Simulation summary

1. CuCo4Se8 (F-43m): r²SCAN cell parameter a 9.877 Å, D_calc 6.418 g/cm^3, average nearest-neighbor distance 2.342 Å, distance from copper to the closest atom in its first coordination shell 2.335 Å, longest Cu bond length in the first coordination shell 2.335 Å
2. AlCo4Mn3 (Fmmm): r²SCAN cell parameter a 5.657 Å, lattice constant b 5.661 Å, length of lattice vector c 11.38 Å, D_calc 7.790 g/cm^3, average nearest-neighbor distance 2.442 Å
3. In4S2Se3Te (Pm): rev-vdW-DF2 cell parameter a 7.011 Å, lattice constant b 3.960 Å, length of lattice vector c 9.673 Å, D_calc 5.492 g/cm^3, average nearest-neighbor distance 2.610 Å, conventional unit cell angle β 91.50 deg
4. C8H26Al2N4 (P-1), pressurized to 1.5 GPa: HSE06+D3 cell parameter a 5.849 Å, lattice constant b 6.597 Å, length of lattice vector c 8.335 Å, D_calc 1.287 g/cm^3, average nearest-neighbor distance 1.178 Å, distance from hydrogen to the closest atom in its first coordination shell 1.089 Å
5. AuPd4Mn (P-1): PBEsol cell parameter a 3.862 Å, lattice constant b 4.780 Å, length of lattice vector c 5.549 Å, D_calc 12.68 g/cm^3, average nearest-neighbor distance 2.719 Å
6. Co2Au2TeO6 (C2/m), under biaxial strain of +1.5% in the (010) plane: r²SCAN cell parameter a 5.429 Å, lattice constant b 9.177 Å, length of lattice vector c 6.431 Å, D_calc 7.852 g/cm^3, average nearest-neighbor distance 1.993 Å, distance from tellurium to the closest atom in its first coordination shell 1.915 Å
7. MoZrSi (Pnma): r²SCAN cell parameter a 6.988 Å, lattice constant b 3.525 Å, length of lattice vector c 8.219 Å, D_calc 7.062 g/cm^3, average nearest-neighbor distance 2.599 Å, distance from zirconium to the closest atom in its first coordination shell 2.750 Å
8. Pt2S3 (R-3m), pressurized to 1.5 GPa: r²SCAN+D3(BJ) cell parameter a 3.565 Å, length of lattice vector c 47.24 Å, D_calc 9.320 g/cm^3, average nearest-neighbor distance 2.352 Å, distance from sulfur to the closest atom in its first coordination shell 2.302 Å, longest S bond length in the first coordination shell 2.390 Å
9. Sr3BaO8 (Pmm2): r²SCAN cell parameter a 5.004 Å, lattice constant b 5.360 Å, length of lattice vector c 8.257 Å, D_calc 3.961 g/cm^3, average nearest-neighbor distance 1.845 Å, distance from oxygen to the closest atom in its first coordination shell 1.498 Å
10. VNb3As4Te4 (C2), pressurized to 4 GPa: r²SCAN cell parameter a 6.443 Å, lattice constant b 12.71 Å, length of lattice vector c 6.445 Å, D_calc 7.756 g/cm^3, average nearest-neighbor distance 2.699 Å, distance from vanadium to the closest atom in its first coordination shell 2.733 Å
11. Ni3TiGe2 (P6_3/mmc): r²SCAN cell parameter a 4.005 Å, length of lattice vector c 10.86 Å, D_calc 8.128 g/cm^3, average nearest-neighbor distance 2.425 Å, distance from titanium to the closest atom in its first coordination shell 2.655 Å, longest Ti bond length in the first coordination shell 2.823 Å
12. ZnCd4Se3STe (C2), Imm2-type order, 40% pairs of dissimilar atoms: HSE06 cell parameter a 6.076 Å, lattice constant b 30.49 Å, length of lattice vector c 4.287 Å, D_calc 5.381 g/cm^3, average nearest-neighbor distance 2.602 Å
13. chalcopyrite AlCuS2 (I-42d), under biaxial strain of -0.5% in the (001) plane: HSE06 cell parameter a 5.304 Å, length of lattice vector c 10.53 Å, D_calc 3.468 g/cm^3, average nearest-neighbor distance 2.274 Å, distance from copper to the closest atom in its first coordination shell 2.326 Å, longest Cu bond length in the first coordination shell 2.326 Å; vs experimental value: unstrained AlCuS2 (chalcopyrite, I-42d): a = 5.32, c = 10.43 Å (298 K), density = 3.47 g/cm³
14. BaMg2AgSi (I4mm), +2% biaxial strain in the (001) plane: r²SCAN cell parameter a 4.668 Å, length of lattice vector c 11.77 Å, D_calc 4.167 g/cm^3, average nearest-neighbor distance 2.876 Å, distance from magnesium to the closest atom in its first coordination shell 2.788 Å, longest Mg bond length in the first coordination shell 2.904 Å
15. AlGa2B2P5 (R3m), ε_[0001] = -1%, uniaxial: r²SCAN cell parameter a 3.611 Å, length of lattice vector c 44.32 Å, D_calc 3.413 g/cm^3, average nearest-neighbor distance 2.131 Å, distance from gallium to the closest atom in its first coordination shell 2.267 Å, longest Ga bond length in the first coordination shell 2.318 Å
16. GaIn7Se5S3 (P3m1): HSE06+D3 cell parameter a 3.931 Å, length of lattice vector c 33.82 Å, D_calc 5.005 g/cm^3, average nearest-neighbor distance 2.573 Å, distance from selenium to the closest atom in its first coordination shell 2.616 Å, longest Se bond length in the first coordination shell 2.618 Å
17. Ba2AuCuAs2 (P-6m2), at 6 GPa: r²SCAN cell parameter a 4.377 Å, length of lattice vector c 8.765 Å, D_calc 7.822 g/cm^3, average nearest-neighbor distance 2.793 Å, distance from barium to the closest atom in its first coordination shell 3.325 Å, longest Ba bond length in the first coordination shell 3.365 Å
18. InHgAgTe3 (P1), Cm-type order, 71% pairs of dissimilar atoms: r²SCAN cell parameter a 4.601 Å, lattice constant b 6.545 Å, length of lattice vector c 7.972 Å, D_calc 6.445 g/cm^3, average nearest-neighbor distance 2.788 Å
19. MnMgSe2 (P-4m2), pressurized to 1.5 GPa: PBEsol cell parameter a 4.132 Å, length of lattice vector c 5.763 Å, D_calc 4.002 g/cm^3, average nearest-neighbor distance 2.506 Å, distance from magnesium to the closest atom in its first coordination shell 2.546 Å, longest Mg bond length in the first coordination shell 2.546 Å
20. SnCd2SiAs4 (C2): r²SCAN cell parameter a 8.525 Å, lattice constant b 11.49 Å, length of lattice vector c 6.029 Å, D_calc 5.336 g/cm^3, average nearest-neighbor distance 2.471 Å
21. Mn2U (Fd-3m): PBEsol (remark: doubtful) cell parameter a 6.913 Å, D_calc 13.99 g/cm^3, average nearest-neighbor distance 2.585 Å; vs experimental value: a = 7.163 Å (C15, X-ray diffraction), density = 12.57 g/cm³ (C15)
22. Ni2Ge3Si (Aem2), at 1.5 GPa: r²SCAN cell parameter a 5.637 Å, lattice constant b 10.71 Å, length of lattice vector c 5.635 Å, D_calc 7.096 g/cm^3, average nearest-neighbor distance 2.428 Å, distance from germanium to the closest atom in its first coordination shell 2.431 Å
23. Zn3Al2S5Se (R3), +1% biaxial strain in the (0001) plane: HSE06 cell parameter a 6.740 Å, length of lattice vector c 18.30 Å, D_calc 3.385 g/cm^3, average nearest-neighbor distance 2.304 Å, distance from selenium to the closest atom in its first coordination shell 2.387 Å, longest Se bond length in the first coordination shell 2.387 Å
24. V2B (I4/mcm), at 5 GPa: r²SCAN cell parameter a 5.300 Å, length of lattice vector c 4.373 Å, D_calc 6.094 g/cm^3, average nearest-neighbor distance 2.237 Å, distance from vanadium to the closest atom in its first coordination shell 2.262 Å, longest V bond length in the first coordination shell 2.801 Å